- Hf4InC2Sb in P-6m2, (11-20) facet, 5.0 Å film: hybrid DFT (HSE06) N(E) within ~0.2 eV of E_F 0.288 states/eV per atom
- Mg3Zn2 in C2/m, Cd substituting for Zn, 1 in 12: TM N(E) within ~0.4 eV of E_F 0.309 states/eV per atom
- TlAlMo2O8 in P-3m1, (10-10) surface, 4.8 Å film: PET-MAD-S 1.6 (machine-learned potential) surface energy 1.94 J/m^2
- BaAu2 in I41/amd, (110) surface, 6.3 Å film: hybrid DFT (HSE06) (remark: doubtful: it includes the strain energy of another functional's geometry) surface energy 0.44 J/m^2
- AuIn8Bi2 in C2/m, (100) surface, 8.5 Å film: DFT (r2SCAN) electron work function 3.69 eV
- TaW3S7Se in Pm, neutral vacant S site (site 6 of 7), 24-atom cell: HSE06+D3(BJ) N(E) within ~0.4 eV of E_F 0.208 states/eV per atom
- intermetallic V3Mo8 in C2/m: BEEF-vdW (remark: doubtful: it includes the strain energy of another functional's geometry) ΔE_f -0.10 eV per atom
- intermetallic PdNi2Au3Sn6 in P-3m1: DFT-PBEsol N(E) within ~0.4 eV of E_F 0.424 states/eV per atom, polycrystalline shear modulus in the Voigt-Reuss-Hill approximation 34.72 GPa, modulus of elasticity (Hill average) 94.32 GPa, elastic stiffness c11 142.5 GPa, elastic stiffness c12 98.90 GPa, elastic stiffness c13 86.05 GPa
- NbMoS2Se2 in Cm, nanosheet, 2 layers: rVV10 cleavage energy 0.54 J/m^2
- Zn5S3Se2 in Imm2, (010) facet, 9.7 Å film: hybrid DFT (HSE06) calculated lowest direct band-gap energy E_dir 3.085 eV
- Mo3VS5Se3 in P3m1, neutral vacant S site (site 2 of 5), 36-atom cell: rVV10 N(E) within ~0.4 eV of E_F 0.224 states/eV per atom, spin polarization P close to the Fermi level -20.28 %, total magnetic moment per cell 2.708 μ_B, maximum spin magnetic moment on a single atom 0.809 μ_B
- Cs2NaMnH6 in P-3m1, neutral H vacancy, 30-atom cell, from the pure elements: hybrid DFT (HSE06) (remark: doubtful: it includes the strain energy of another functional's geometry) defect formation energy 0.07 eV
- molybdenum vanadium oxide (Mo2VO6) in P42/mnm, (001) facet, 16.6 Å film: DFT-PBEsol total magnetic moment per atom 0.12 μ_B/atom
- intermetallic La3Zn2Ga in Cmmm, neutral vacant Ga site, 24-atom cell, from the pure elements: DFT (r2SCAN) defect formation energy 1.47 eV
- intermetallic Ta2VMo3 in P4/mmm, (101) facet, 11.9 Å film: r2SCAN+SOC (remark: doubtful: it includes the strain energy of another functional's geometry) surface energy 3.27 J/m^2
- Sc4PAsSb2 in P2/m, neutral As-on-P antisite, 32-atom cell, from the pure elements: DFT (r2SCAN) defect formation energy 0.12 eV